Computed values

Compound  Space group  System  Method  Remark  Result
h-boron nitride  P6₃/mmc  C_B–Be_B complex, at the measured lattice, charge -1, spin 1/2, about Cs symmetry, nucleus: B with 3 N at 1.44 to 1.45 Å, 2.47 Å from the atom with the most spin  hybrid DFT (HSE06)  in a test radical the isotropic part was over 25% off the all-electron value  principal ¹¹B hyperfine coupling constant of smallest magnitude -0.35 MHz; intermediate-magnitude principal value of A(¹¹B) 1.57 MHz; largest-magnitude principal value of the ¹¹B hyperfine tensor 7.64 MHz; core-polarization contribution to the ¹¹B isotropic hyperfine coupling constant -4.12 MHz
monoclinic zirconium(IV) oxide  P2₁/c  Tc_Zr defect, spin-polarized, total moment 2 μB at charge state -3 and 1 μB at charge state -4, not the lowest-energy structure but a metastable one at charge state -3  DD-r2SCAN  one charge is never the lowest (negative U); the carrier changes its orbital on the way; one vibration describes it poorly; such barriers missed their lab check, and real ones can be far lower  non-radiative electron-capture barrier by Marcus theory, starting from charge state -3 0.05 eV
polar Pca2₁ HfO₂ with cation-site fractions of 6.25% Mg and 6.25% W  -  fully relaxed, one Hf₂₈Mg₂W₂O₆₄ SQS, uniform shift-across (SA) switching path through Pbcm, O passing through the cation planes  DFT (r2SCAN)  the same calculation in r2SCAN+rVV10 missed its lab check; real films switch at far lower fields  intrinsic coercive field from max. dE/dP along the path, forward switching 18.2 MV/cm; ideal coercive field from the steepest point of the switching energy profile, backward 17.2 MV/cm
the gas-phase oxidative addition Rh(Me-amd)(CO)2 + CH3OH → RhH(Me-amd)(CH3O)(CO)2  -  Me-amd: N,N'-dimethylacetamidinate  transition-state theory with Eckart tunneling on PBE0-D3(BJ)//ωB97X-D3(BJ)  the same calculation in ωB97M-V missed its lab check on rates; may be far slower at low pressure  log10 k_HPL at 100 °C (k in cm³/molecule/s) -38.8; log10 k_HPL at 200 °C (k in cm³/molecule/s) -33.7; log10 k_HPL at 300 °C (k in cm³/molecule/s) -30.4; log10 k_HPL at 400 °C (k in cm³/molecule/s) -28.0
hydroxylated α-cristobalite SiO₂(101) (single silanols, 4.9 OH/nm²)  -  band of the antisymmetric Si-O stretch of O bonded to two Si (one mode per cell) at the reacting site before the step Si-O-H* + HfCl4 → Si-O-HfCl3* + HCl (earlier: SiCl4 binds at O-H and loses Cl as HCl, then H2O replaces the grafted group's Cl with OH, releasing HCl (three times)), 1.6 nm² surface cell  DFT-PBEsol  not checked against measurements  infrared intensity per cell for polarization perpendicular to the surface 340 km/mol
hydroxylated m-HfO₂(001) with 7.6 bridging OH per nm²  -  reaction O-H* + O-SiH3* → (O)2SiH2* + H2 (later ligand exchange; following O-H* + SiH3(NiPr2) → O-SiH3* + HNiPr2; the grafted Si is bonded to one O of the surface), cell area 1.06 nm²  rev-vdW-DF2//r2SCAN+rVV10  r2SCAN+rVV10 missed its lab check on barriers; may be largely strain  energy barrier 0.81 eV; reverse activation energy relative to the adsorbed products 0.69 eV
BiSbTe3  P2/m  Ti on Bi's site, an ordered alloy  hybrid DFT (HSE06)  an unsure finite-size correction; spin-orbit coupling matters here, and is left out; less sure for a partly filled d or f shell; a charge may not be stable; this method missed its lab check  trap level E_t − E_v (+/0) 0.07 eV; donor ionization energy (+/0) 0.57 eV; acceptor ionization energy (0/-) 0.62 eV; trap depth E_c − E_t (0/-) 0.01 eV
cubic indium monophosphide  F-43m  Ge_P defect, spin-polarized, total moment 1 μB at charge state 0 and 0 μB at charge state -1  HISS  such values missed their lab check  accepting-mode phonon energy ħΩ for charge state 0, along the 0/-1 configuration coordinate 15 meV; reorganization energy in charge state -1, from the optimized geometry of charge state 0 0.32 eV; mean number of phonons emitted (Huang–Rhys factor) on relaxing in charge state -1 from the charge 0 geometry 15; accepting-mode phonon energy ħΩ for charge state -1, along the 0/-1 configuration coordinate 20 meV; spectral width of the emission at T = 0 K (e⁻ capture, initial q = 0) 0.20 eV
layered Al-doped Pca2₁ ZrO₂, Al on 12.5% of cation sites filling adjacent cation planes ⊥ b in turn, with compensating vacancies on 3.12% of O sites  -  stress-free Zr₂₈Al₄O₆₂ supercell, uniform polarization switching through the Pbcm phase, oxygen passing through the cation planes  HSE06 on r2SCAN+rVV10 geometries  not checked against measurements; the polar phase is strongly distorted; includes an atom's hop to another site  energy barrier for polarization reversal 184.8 meV per formula unit
gas-phase dissociation RhCp(vtms)⁺ → RhCp + SiMe3(vinyl)⁺  -  vtms: vinyltrimethylsilane  ωB97M-V//ωB97X-D3(BJ)  not checked against measurements  dissociation energy at 0 K 4.93 eV
an O vacancy with added F near the interface of HfO2 on Si(001)  -  1.1 Å into the amorphous HfO2 from interface 1, the upper (001) face of Si against HfO2  HISS  one site in one model; shallow levels aren't counted; includes a wider rearrangement of the stack  stable defect charge at E_F − E_V = 0, with E_V that of Si 1 e; q(E_F = E_C), Si -1 e
amorphous InGaO_x (In/Ga = 3/1)  -  In atom (bonded to 5 O and 1 H; to 6 O without the defect; 1.94 Å from the defect) at interstitial H (charge -1; as H on metal; nearest metals In at 1.9 Å, In at 1.9 Å, In at 2.4 Å, In at 3.1 Å and In at 3.2 Å)  HSE06 on r2SCAN geometries  such values missed their lab check, which had only other elements; a learned potential made the glass; usually not the lowest form at this charge  C_Q(¹¹⁵In) 169 MHz
HI* on dmpd-precovered Ru(0001) (1.3 dmpd/nm²)  -  1.59 nm² cell, dmpd: 2,4-dimethylpentadienyl  RPBE//rev-vdW-DF2  the same calculation in rev-vdW-DF2 missed its lab check on clean surfaces; an adsorbed state may be short-lived  adsorption energy, with more negative values meaning stronger binding -0.09 eV
IrSi  Pnma  free-standing 0.86 nm diameter [001] nanowire, 26 atoms per repeat, as Ir13Si13  RPBE on rescaled r2SCAN geometries  this method missed its lab check on elements' work functions  work function Φ 4.67 eV
a single Zn adatom on Si(100)-(2×1), with one Cl on each dimer atom  -  -  transition-state theory on rev-vdW-DF2 with r2SCAN+rVV10's prefactor  the same calculation in r2SCAN+rVV10 missed its lab check on barriers; it may desorb before it hops  per-path rate constant for hopping in the lowest-barrier direction at 25 °C 260000 s⁻¹; per-path rate constant for hopping in the lowest-barrier direction at 100 °C 6.9e+06 s⁻¹; per-path rate constant for hopping in the lowest-barrier direction at 250 °C 2.9e+08 s⁻¹; per-path rate constant for hopping in the lowest-barrier direction at 400 °C 2.3e+09 s⁻¹
β-Si₃N₄(0001) with 6.0 F and 6.0 NH per nm²  -  C atom (bonded to 3 H and Al; one of 2 alike) of intact adsorbed AlMe2Cl, θ = 0.67 nm⁻²  HSE06 ΔSCF on r2SCAN+rVV10 geometries  not checked against measurements  C 1s CLS (reference: C bonded to 3 H and Al in AlMe2Cl gas) -1.42 eV
hydrogen interstitial defect in a-In-Hf-O, In/Hf = 5/1  -  site average  HSE06 (relaxed in HSE06)  a learned potential made the glass; probably too shallow; leaves out levels buried in the valence band, so may be too shallow  E_KS − E_CBM for the occupied H level, q = -1 -2.08 eV
amorphous InZnO_x (In/Zn = 1/2)  -  O atom (bonded to 1 In and 2 Zn at 1.92 to 2.07 Å), quenched, defect-free, sample ID 3  DFT (r2SCAN)  such values missed their lab check; a learned potential made the glass  ¹⁷O NMR quadrupolar coupling parameter C_Q 4.45 MHz; electric-field-gradient (EFG) asymmetry η 0.20
phosphorus impurity at the CSL Σ9 (114)[1-10] symmetric tilt boundary in fcc copper  -  one solute per 1.08 nm² of GB, occupying the most loosely packed Cu site  DFT (r2SCAN)  this method missed its lab check  segregation energy ΔE_seg from a bulk Cu substitutional site (negative if bound) 0.17 eV
amorphous InGaZnO₄ with 6.9 OH/nm²  -  band of the O-H stretch of hydrogen-bonded OH bonded to Ga and In (the higher in wavenumber of 2 such; one mode per cell) at the reacting site after the step O-H* + WF6 → O-WF5* + HF, 1.2 nm² surface cell  r2SCAN+rVV10  not checked against measurements; one small patch, and a learned potential made the glass; the product may have lower forms  infrared intensity per cell for polarization perpendicular to the surface 10 km/mol
the aqueous reaction SiHF3 + NH2OH → SiF3(ONH2) + H2  -  undissociated molecules at 1 mol/L in pure water, no explicit solvent  LC-ωPBE-D3(BJ)/SMD//B3LYP-D4  checked against only a few measurements  Gibbs free energy of reaction at 25 °C -60.1 kJ/mol
the gas-phase reaction HfCl4 + Si(OH)3(Si(OH)3) → Hf(Si(OH)3)Cl3 + SiCl(OH)3  -  second reactant: a molecular model of an oxygen vacancy, which is an Si-Si bond; surface modeled: silica  ωB97X-D3(BJ)  -  new Si–Cl bond length in the second product 2.06 Å; MBO of the newly formed Si–Cl bond in product 2 1.13; Hirshfeld charge at the Si center of the second product 0.52 e
amorphous InGaO_x (In/Ga = 1/2)  -  O atom (bonded to 2 In and 2 Ga; 2.40 Å from the defect) at an O vacancy with one H 2.7 Å away (charge -1; as H on metal; the missing O was bonded to 1 In and 2 Ga; the metals nearest to the vacant site are Ga at 0.8 Å, In at 2.3 Å, Ga at 2.8 Å, Ga at 3.2 Å and Ga at 3.5 Å)  DFT (r2SCAN)  such values missed their lab check; a learned potential made the glass; metals trap two of the electrons, and in HSE06 such forms are almost never as stable as charge +1  ¹⁷O NMR quadrupolar coupling parameter C_Q 2.44 MHz; electric-field-gradient (EFG) asymmetry η 0.52
amorphous indium gallium zinc oxide with an atomic ratio of In:Ga:Zn = 3:2:1  -  In atom (bonded to 6 O; 2.50 Å from the defect) at interstitial H (charge +1; as a hydroxyl; nearest metals In at 2.5 Å, In at 2.5 Å, In at 2.6 Å, In at 3.1 Å and Ga at 3.3 Å)  HSE06 on r2SCAN geometries  such values missed their lab check, which had only other elements; a learned potential made the glass  C_Q(¹¹⁵In) 288 MHz
additional hafnium atom in the amorphous Ni₆₀Nb₄₀ matrix  -  relaxed from the largest voids, site-averaged  PBEsol on r2SCAN geometries  the same calculation in r2SCAN missed its lab check; a learned potential made the glass; single hops understate the barrier to diffusion  single-hop diffusion barrier, easiest hop 1.95 eV
wurtzite aluminium nitride  P6₃mc  V_N–B_Al complex, charge 0, spin 1/2, about Cs symmetry, nucleus: Al with 3 N at 1.89 to 1.90 Å, 3.36 Å from the atom with the most spin  r2SCAN on HSE06 geometries  -  ²⁷Al quadrupolar coupling constant 8.21 MHz; spin density integrated over the atom's Voronoi cell 0.054 electrons
Ta₂N (tantalum heminitride)  P-31m  carbon trapped by the tantalum vacancy, C coordinated to 5 Ta, host N displaced off-site, vacancy formation energy included, C from CH₄ releasing H₂, removed Ta referenced to elemental Ta  r2SCAN+rVV10 on rescaled r2SCAN geometries  not checked against measurements  solution energy without ZPE correction 3.33 eV; energy of solution corrected for zero-point vibrations using r2SCAN frequencies 2.78 eV
bare tetragonal SrTiO3(001), TiO2-ended  -  ordered monolayer of the carboxylic acid C19H38O2 (R-COOH → RCOO* + H*, R = octadecyl, H* on a surface anion)  optB88-vdW on rev-vdW-DF2 geometries  this kind of calculation missed its lab check  surface coverage giving the lowest energy per molecule, out of 3.3 and 4.95 3.30 molecules/nm²
Li and Ta co-doped wurtzite GaN (4.17% and 4.17% of cation sites, respectively)  -  cell relaxed to zero stress, single Ga₄₄Li₂Ta₂N₄₈ SQS, all units switched together via the layered hexagonal phase  DFT (r2SCAN)  not checked against measurements  energy barrier for polarization reversal 391.3 meV per formula unit; energy offset of the reversed-polarization state from the starting state, without dopant migration 3.0 meV per formula unit; ferroelectric polarization P_s along c, half of the total reversal 2P_s 131.6 μC/cm2
alpha-phase Al₂O₃ with a clean exposed (1-102) plane  -  ordered monolayer of C6H6O (R-OH → RO* + H*, R = phenyl, H* on a surface anion), surface density 2.74 molecules per nm², 2 in each cell  r2SCAN+rVV10 on rev-vdW-DF2 geometries  not checked against measurements  per-molecule reaction energy ΔE_r (from the uncoated surface and gaseous reactant, ΔE_r < 0 favorable) -2.33 eV
Ru/Pt(111) (single adatom, 1.5% biaxial tensile strain)  -  -  RPBE  not checked against measurements  hopping barrier along the easiest diffusion direction 0.336 eV
RuO2  P42/mnm  interstitial Cl, most stable site, Cl takes a site of O and pushes that atom out, Cl next to 3 Ru and 8 O, host O displaced off the lattice sites  DFT (r2SCAN)  run without spin, though r2SCAN would give the crystal moments  energy quantum of the softest of the three localised chlorine vibrations with the host held fixed 21 meV; Cl LVM energy (middle of 3 modes, fixed host) 49 meV; vibrational quantum hν of Cl in a rigid host (stiffest of three modes) 61 meV